Q: What does r2SCAN+U+rVV10 give for Bi2FePdO6 [P21/c, #14]?
A: The mean atomic volume is 12.2 A^3/atom.

Task: estimate the DFT (r2SCAN) result for Na2Cd2OTe2 [P-1, #2] (ISPIN = 1).
Answer: D_calc 4.92 g/cm³ and cohesive energy (E_coh) 2.59 eV per atom

Q: What does DFT (r2SCAN) give for Ti3CrMn2C [Fd-3m, #227]?
A: The maximum on-site magnetic moment is 2.99 μB, the saturation magnetization is 0.29 T and the absolute value of the spin polarization at EF is 13 %.

Q: What does DFT (r2SCAN) give for SrMg5Ge3 [Pnma, #62]?
A: The D_calc is 3.59 g/cm³, the energy relative to competing phases is 5 meV atom⁻¹ and the cohesive energy (E_coh) is 2.89 eV per atom.

Task: estimate the DFT (r2SCAN) result for TaOs8C [Cmcm, #63].
Answer: D_calc 20.77 g/cm³, energy relative to competing phases 116 meV atom⁻¹, cohesive energy (E_coh) 8.07 eV per atom and density of states at the Fermi energy 0.55 per eV per atom

Q: What does DFT (r2SCAN) give for barium aluminum oxide (BaAl2O4) [Pmmn, #59]?
A: The calculated minimum direct band gap is 3.57 eV.
In the lab, BaAl2O4 (P63) shows a band gap of 5.8 eV (approximate).

Task: estimate the hybrid DFT (HSE06) result for Ca3MoO5 [C2/m, #12].
Answer: calculated minimum direct band gap 1.74 eV and D_calc 4.11 g/cm³

Q: What does hybrid DFT (HSE06) give for Cd5Mn2Fe8Ga6S28 [P1, #1]?
A: The calculated minimum direct band gap is 2.27 eV.